| formula | space group | system | theory | remark | electron work function [eV] |
|---|---|---|---|---|---|
| HfZr$_2$N$_3$ | C2/m | (010) slab, 4.8 Å film | r2SCAN | - | 3.35 |
| Ni$_2$In$_3$ | P-3m1 | (0001) slab, 21.1 Å film | PBEsol | - | 4.24 |
| BC15 | - | sheet, far pair | r2SCAN | - | 5.22 |
| Ni$_3$Fe | - | film, in (111) orientation,, about 8 Å thick, with Pt for the outermost Ni | revPBE | - | 5.11 |
| Hf4TiN5 | I4/mmm | (110) surface, 8.9 Å film | PBEsol | - | 2.25 |
| Nb$_2$CN | Imm2 | (100) slab, 6.0 Å film | PBE | - | 3.96 |
| ordered Si$_{1.5}$Ge$_{0.5}$C | I-4m2 | (100) slab, 8.1 Å film | PBEsol | - | 4.56 |
| AgCrTe$_2$ | P-3m1 | (11-20) slab, 4.2 Å film | AM05 | - | 4.68 |
| TiCr$_2$Si$_6$ | C222 | (001) slab, 6.3 Å film | LDA | doubtful | 4.59 |
| Li$_2$AgPd | Fm-3m | (110) slab, 8.4 Å film | PBE | - | 3.31 |
| NbWMo | Cmcm | (001) surface, 4.6 Å film | PBE | - | 4.45 |
| η-AuSn$_4$ | Ccce | (001) slab, 6.5 Å film | optB88-vdW | - | 4.20 |